Relaxed structures from a DFT study of the reaction Ge-O-H* + TiCl4 → Ge-O-TiCl3* + HCl (next cycle's ligand exchange; following O-H* + GeCl4 → O-GeCl3* + HCl and then O-GeCl3* + H2O → O-GeCl2(OH)* + HCl and then O-GeCl2(OH)* + H2O → O-GeCl(OH)2* + HCl and then O-GeCl(OH)2* + H2O → O-Ge(OH)3* + HCl; the grafted Ge is bonded to one O of the surface) on α-cristobalite SiO2(101) with 4.9 single silanols per nm²

They can include metastable forms, forms that only their symmetry keeps from distorting, and reference structures, such as a clean host or a free molecule. Many lattices were held, and may come from another functional. Learned potentials proposed many of the starting structures, and made any amorphous part.

A slab (3 Cl, 1 Ge, 17 H, 67 O, 32 Si and 1 Ti atoms), relaxed in r2SCAN+rVV10 with the first 40 atoms held:
121
Lattice="12.8567 0 0 -2.0524 12.6918 0 0 0 25" pbc="T T F"
H 7.08 2.814 6
H 3.353 5.987 6
H -0.375 9.16 6
H 8.755 12.333 6
H 1.73 0.184 6.474
H 10.859 3.357 6.474
H 7.132 6.53 6.474
H 3.405 9.703 6.474
O 5.86 1.102 7.332
O 2.133 4.275 7.332
O 11.262 7.448 7.332
O 7.535 10.621 7.332
Si 6.589 2.542 7.355
Si 2.862 5.715 7.355
Si -0.866 8.888 7.355
Si 8.264 12.061 7.355
Si 2.254 0.294 7.843
O 9.266 0.518 7.774
Si 11.383 3.467 7.843
O 5.539 3.691 7.774
Si 7.656 6.64 7.843
O 1.812 6.864 7.774
Si 3.929 9.813 7.843
O 10.942 10.037 7.774
O 0 2.816 7.898
O 9.129 5.989 7.898
O 5.402 9.162 7.898
O 1.675 12.335 7.898
Si 5.232 0.017 8.345
O 2.383 1.84 8.29
Si 1.505 3.19 8.345
O 11.512 5.013 8.29
Si 10.634 6.363 8.345
O 7.785 8.186 8.29
Si 6.907 9.536 8.345
O 4.058 11.358 8.29
O 7.806 2.577 8.414
O 4.078 5.75 8.414
O 0.351 8.923 8.414
O 9.48 12.096 8.414
Si 5.382 4.898 8.848
Si 1.646 8.063 8.847
Si 10.777 11.238 8.846
Si 9.106 1.719 8.851
O 10.411 2.671 8.866
O 6.683 5.853 8.864
O 2.952 9.018 8.869
O -0.773 12.19 8.869
O 5.233 0.622 9.847
O 1.551 3.796 9.843
O 10.678 7.021 9.816
O 6.947 10.175 9.829
O 8.9 1.146 10.347
O 1.423 7.445 10.322
O 10.543 10.649 10.327
O 5.219 4.342 10.354
O 9.339 5.274 11.215
O 5.527 8.5 11.24
Si 4.655 0.4 11.337
O 0.17 2.118 11.321
Si 0.933 3.542 11.309
Si 10.056 6.725 11.27
Si 6.338 9.899 11.294
O 1.816 11.681 11.404
O -0.104 4.729 11.65
O 8.992 7.878 11.646
O 3.657 1.611 11.725
O 5.319 11.094 11.679
Si 1.973 7.619 11.831
Si 11.107 10.792 11.834
Si 9.473 1.317 11.854
Si 5.766 4.564 11.864
O -0.278 10.134 11.917
O 10.938 0.656 11.977
O 3.447 6.97 11.964
O 7.231 3.924 12.061
O 2.12 9.182 12.205
O 9.605 2.872 12.271
O 5.866 6.121 12.284
Si 4.948 7.452 12.325
O -1.589 12.344 12.266
O 5.871 0.441 12.406
Si 12.464 1.019 12.369
O 2.105 3.588 12.429
Si 8.781 4.259 12.354
O 11.236 6.761 12.373
O 7.504 9.879 12.409
Si 1.225 10.516 12.36
O 8.461 0.54 12.849
Si 3.465 2.806 12.805
O 4.734 3.795 12.834
Si -0.328 5.881 12.769
O 0.971 6.844 12.836
Si 8.827 9.018 12.793
O 10.092 10.025 12.821
Si 5.125 12.259 12.78
O 8.942 4.956 13.815
O 5.032 8.223 13.758
O -0.244 1.646 13.863
O 1.297 10.948 13.905
H 9.839 4.996 14.178
O -0.697 5.2 14.201
O 3.279 2.236 14.32
H 8.426 7.434 14.313
O 8.69 8.359 14.26
O 4.821 11.616 14.254
H -0.262 4.37 14.428
H 5.087 10.697 14.388
H 0.063 1.033 14.545
H 4.46 7.921 14.473
H 4.061 1.825 14.735
H 2.133 1.113 15.053
H 3.417 12.401 15.172
Cl -0.972 8.543 15.33
Ge 1.177 11.903 15.349
O 1.835 0.251 15.425
O 4.681 0.171 15.532
Cl 2.496 7.845 15.905
Ti 0.717 8.943 16.642
O 1.034 10.676 16.611
Cl 0.263 8.332 18.687

A slab (3 Cl, 1 Ge, 17 H, 67 O, 32 Si and 1 Ti atoms), relaxed in r2SCAN+rVV10 with the first 40 atoms held:
121
Lattice="12.8567 0 0 -2.0524 12.6918 0 0 0 25" pbc="T T F"
H 7.08 2.814 6
H 3.353 5.987 6
H -0.375 9.16 6
H 8.755 12.333 6
H 1.73 0.184 6.474
H 10.859 3.357 6.474
H 7.132 6.53 6.474
H 3.405 9.703 6.474
O 5.86 1.102 7.332
O 2.133 4.275 7.332
O 11.262 7.448 7.332
O 7.535 10.621 7.332
Si 6.589 2.542 7.355
Si 2.862 5.715 7.355
Si -0.866 8.888 7.355
Si 8.264 12.061 7.355
Si 2.254 0.294 7.843
O 9.266 0.518 7.774
Si 11.383 3.467 7.843
O 5.539 3.691 7.774
Si 7.656 6.64 7.843
O 1.812 6.864 7.774
Si 3.929 9.813 7.843
O 10.942 10.037 7.774
O 0 2.816 7.898
O 9.129 5.989 7.898
O 5.402 9.162 7.898
O 1.675 12.335 7.898
Si 5.232 0.017 8.345
O 2.383 1.84 8.29
Si 1.505 3.19 8.345
O 11.512 5.013 8.29
Si 10.634 6.363 8.345
O 7.785 8.186 8.29
Si 6.907 9.536 8.345
O 4.058 11.358 8.29
O 7.806 2.577 8.414
O 4.078 5.75 8.414
O 0.351 8.923 8.414
O 9.48 12.096 8.414
Si 5.384 4.896 8.845
Si 10.775 11.237 8.849
Si 9.105 1.718 8.851
O 10.41 2.671 8.867
O 6.681 5.855 8.863
Si 1.651 8.064 8.853
O 2.951 9.025 8.866
O -0.773 12.188 8.87
O 1.542 3.797 9.842
O 10.686 7.024 9.813
O 6.931 10.208 9.814
O 5.208 0.612 9.851
O 8.89 1.145 10.345
O 5.236 4.316 10.343
O 1.48 7.459 10.341
O 10.527 10.649 10.331
O 9.328 5.287 11.208
O 5.487 8.54 11.199
O 0.176 2.128 11.344
Si 0.924 3.561 11.313
Si 10.05 6.735 11.26
Si 6.294 9.939 11.267
Si 4.639 0.444 11.35
O 1.779 11.742 11.492
O -0.116 4.753 11.638
O 8.985 7.894 11.614
O 3.662 1.679 11.714
O 5.281 11.131 11.672
Si 9.469 1.321 11.848
Si 5.784 4.578 11.845
Si 11.082 10.787 11.842
Si 1.995 7.66 11.865
O -0.3 10.138 11.924
O 10.933 0.659 11.959
O 7.24 3.929 12.086
O 3.475 7.051 12.08
O 5.917 6.149 12.183
O 2.106 9.23 12.225
O 9.614 2.877 12.253
Si 5.01 7.478 12.331
O -1.617 12.337 12.28
O 5.875 0.507 12.394
Si 12.451 1.024 12.38
O 2.098 3.64 12.428
Si 8.794 4.264 12.353
O 11.22 6.784 12.375
O 7.475 9.923 12.371
Si 1.187 10.543 12.407
Si 8.77 9.032 12.748
Si 3.465 2.868 12.802
O 4.729 3.864 12.831
Si -0.332 5.908 12.757
O 0.965 6.869 12.829
O 10.069 9.997 12.828
Si 5.106 12.296 12.779
O 8.462 0.55 12.853
O 9.01 4.958 13.812
O 5.203 8.153 13.8
O 12.569 1.635 13.879
O 1.196 10.92 13.97
H 9.912 4.914 14.165
O -0.722 5.236 14.188
H 6.099 8.119 14.167
O 8.395 8.335 14.17
O 3.278 2.297 14.314
O 4.777 11.668 14.252
H 8.774 7.468 14.353
H 4.907 10.723 14.398
H 0.087 1.038 14.544
H -0.197 4.493 14.504
H 4.042 1.839 14.719
H 2.113 1.197 15.004
H 3.35 12.437 15.142
O 1.778 0.343 15.365
Ge 1.095 11.958 15.358
O 4.613 0.221 15.483
Cl 0.676 7.689 16.125
Cl 3.758 9.419 16.672
O 0.916 10.847 16.71
Ti 1.634 9.319 17.219
Cl 1.384 9.065 19.374

A slab (3 Cl, 1 Ge, 17 H, 67 O, 32 Si and 1 Ti atoms), relaxed in r2SCAN+rVV10 with the first 40 atoms held:
121
Lattice="12.8567 0 0 -2.0524 12.6918 0 0 0 25" pbc="T T F"
H 7.08 2.814 6
H 3.353 5.987 6
H -0.375 9.16 6
H 8.755 12.333 6
H 1.73 0.184 6.474
H 10.859 3.357 6.474
H 7.132 6.53 6.474
H 3.405 9.703 6.474
O 5.86 1.102 7.332
O 2.133 4.275 7.332
O 11.262 7.448 7.332
O 7.535 10.621 7.332
Si 6.589 2.542 7.355
Si 2.862 5.715 7.355
Si -0.866 8.888 7.355
Si 8.264 12.061 7.355
Si 2.254 0.294 7.843
O 9.266 0.518 7.774
Si 11.383 3.467 7.843
O 5.539 3.691 7.774
Si 7.656 6.64 7.843
O 1.812 6.864 7.774
Si 3.929 9.813 7.843
O 10.942 10.037 7.774
O 0 2.816 7.898
O 9.129 5.989 7.898
O 5.402 9.162 7.898
O 1.675 12.335 7.898
Si 5.232 0.017 8.345
O 2.383 1.84 8.29
Si 1.505 3.19 8.345
O 11.512 5.013 8.29
Si 10.634 6.363 8.345
O 7.785 8.186 8.29
Si 6.907 9.536 8.345
O 4.058 11.358 8.29
O 7.806 2.577 8.414
O 4.078 5.75 8.414
O 0.351 8.923 8.414
O 9.48 12.096 8.414
Si 9.105 1.717 8.85
Si 5.384 4.896 8.845
Si 10.775 11.239 8.845
O 10.41 2.671 8.867
O 6.681 5.855 8.864
Si 1.652 8.063 8.855
O 2.951 9.026 8.866
O -0.772 12.188 8.87
O 5.223 0.625 9.846
O 1.55 3.796 9.843
O 10.666 7.016 9.822
O 6.932 10.206 9.813
O 8.893 1.124 10.337
O 5.231 4.314 10.341
O 1.487 7.46 10.345
O 10.522 10.655 10.326
O 9.308 5.301 11.245
O 5.481 8.532 11.193
Si 4.634 0.439 11.336
O 0.145 2.143 11.327
Si 0.918 3.563 11.307
Si 10.043 6.742 11.282
Si 6.285 9.933 11.26
O 1.773 11.734 11.429
O -0.106 4.768 11.627
O 3.654 1.67 11.705
O 8.998 7.915 11.657
O 5.268 11.125 11.655
Si 9.463 1.308 11.842
Si 5.777 4.569 11.844
Si 11.087 10.809 11.83
Si 1.994 7.667 11.873
O -0.304 10.143 11.907
O 10.928 0.646 11.974
O 7.228 3.91 12.084
O 3.473 7.061 12.105
O 9.61 2.867 12.222
O 5.909 6.14 12.185
O 2.101 9.24 12.223
Si 5.014 7.476 12.336
O -1.599 12.361 12.258
O 5.85 0.483 12.405
Si 12.447 1.034 12.37
O 2.084 3.617 12.434
Si 8.781 4.248 12.366
O 11.223 6.779 12.388
O 7.457 9.923 12.371
Si 1.185 10.558 12.373
O 8.445 0.543 12.842
Si 3.459 2.854 12.798
O 4.716 3.857 12.826
Si -0.327 5.906 12.763
O 0.961 6.881 12.837
Si 8.774 9.076 12.766
O 10.066 10.048 12.825
Si 5.094 12.28 12.773
O 8.981 4.877 13.848
O 5.238 8.159 13.799
O 12.582 1.651 13.867
O 1.198 10.989 13.919
H 9.887 4.889 14.188
O -0.687 5.2 14.186
H 6.132 8.091 14.165
O 8.399 8.455 14.221
O 4.78 11.626 14.24
O 3.285 2.274 14.31
H -0.239 4.375 14.404
H 4.953 10.683 14.353
H 0.098 1.055 14.535
H 4.062 1.853 14.723
H 9.029 7.871 14.654
H 2.122 1.205 15.041
H 3.344 12.393 15.176
Cl -1.078 8.506 15.339
O 1.784 0.356 15.41
Ge 1.087 11.954 15.359
O 4.623 0.173 15.552
Cl 2.45 8.102 15.778
Ti 0.641 8.996 16.619
O 0.845 10.751 16.625
Cl 0.306 8.301 18.661

A slab (3 Cl, 1 Ge, 17 H, 67 O, 32 Si and 1 Ti atoms), relaxed in r2SCAN+rVV10 with the first 40 atoms held:
121
Lattice="12.8567 0 0 -2.0524 12.6918 0 0 0 25" pbc="T T F"
H 7.08 2.814 6
H 3.353 5.987 6
H -0.375 9.16 6
H 8.755 12.333 6
H 1.73 0.184 6.474
H 10.859 3.357 6.474
H 7.132 6.53 6.474
H 3.405 9.703 6.474
O 5.86 1.102 7.332
O 2.133 4.275 7.332
O 11.262 7.448 7.332
O 7.535 10.621 7.332
Si 6.589 2.542 7.355
Si 2.862 5.715 7.355
Si -0.866 8.888 7.355
Si 8.264 12.061 7.355
Si 2.254 0.294 7.843
O 9.266 0.518 7.774
Si 11.383 3.467 7.843
O 5.539 3.691 7.774
Si 7.656 6.64 7.843
O 1.812 6.864 7.774
Si 3.929 9.813 7.843
O 10.942 10.037 7.774
O 0 2.816 7.898
O 9.129 5.989 7.898
O 5.402 9.162 7.898
O 1.675 12.335 7.898
Si 5.232 0.017 8.345
O 2.383 1.84 8.29
Si 1.505 3.19 8.345
O 11.512 5.013 8.29
Si 10.634 6.363 8.345
O 7.785 8.186 8.29
Si 6.907 9.536 8.345
O 4.058 11.358 8.29
O 7.806 2.577 8.414
O 4.078 5.75 8.414
O 0.351 8.923 8.414
O 9.48 12.096 8.414
Si 9.107 1.722 8.841
Si 10.774 11.238 8.847
O 10.411 2.674 8.865
Si 5.381 4.892 8.853
O 6.68 5.852 8.865
Si 1.648 8.066 8.851
O 2.956 9.017 8.871
O -0.77 12.184 8.87
O 5.261 0.616 9.849
O 1.566 3.806 9.835
O 10.69 7.015 9.818
O 6.914 10.162 9.838
O 8.904 1.136 10.327
O 5.213 4.311 10.35
O 1.422 7.502 10.35
O 10.508 10.664 10.331
O 0.211 2.057 11.243
O 9.3 5.268 11.177
Si 4.664 0.33 11.321
Si 0.961 3.492 11.296
Si 10.056 6.696 11.261
O 5.561 8.447 11.285
Si 6.329 9.873 11.313
O 1.866 11.578 11.291
O 9.009 7.856 11.649
O 3.63 1.498 11.72
O -0.103 4.656 11.651
Si 9.489 1.327 11.821
Si 11.084 10.78 11.835
O 5.307 11.045 11.75
O 10.947 0.655 11.949
Si 5.741 4.473 11.875
Si 1.953 7.613 11.872
O -0.296 10.123 11.857
O 3.439 7.004 11.987
O 7.23 3.876 12.062
O 9.638 2.882 12.225
Si 12.472 1.02 12.337
Si 8.776 4.244 12.325
O 5.831 6.032 12.301
Si 1.191 10.525 12.316
O -1.616 12.318 12.311
O 5.845 0.34 12.43
O 2.129 3.524 12.41
O 11.229 6.691 12.375
Si 4.96 7.387 12.356
O 2.059 9.157 12.374
O 7.523 9.884 12.399
O 8.458 0.583 12.807
Si 3.443 2.673 12.834
O 4.734 3.653 12.826
Si -0.333 5.805 12.766
O 0.959 6.78 12.837
Si 8.816 8.995 12.784
O 10.11 9.964 12.831
Si 5.164 12.255 12.818
O -0.259 1.754 13.784
O 8.981 4.942 13.785
O 4.962 8.047 13.848
O 1.132 11.199 13.788
H 9.879 4.885 14.147
O -0.701 5.12 14.196
O 8.485 8.314 14.221
O 3.166 2.086 14.308
H 5.814 8.143 14.291
H -0.309 4.256 14.377
H 8.805 7.415 14.363
O 5.075 11.759 14.36
H 0.095 1.23 14.511
H 4.67 10.906 14.6
H 3.81 1.502 14.741
H 3.178 9.207 14.755
H 5.713 0.028 15.299
Cl -0.839 8.487 15.295
O 3.286 9.974 15.338
Ge 2.019 11.19 15.283
O 4.782 0.061 15.597
Cl 10.599 11.748 15.83
O 0.8 10.921 16.522
Ti -0.831 10.251 16.585
Cl -1.305 9.701 18.641
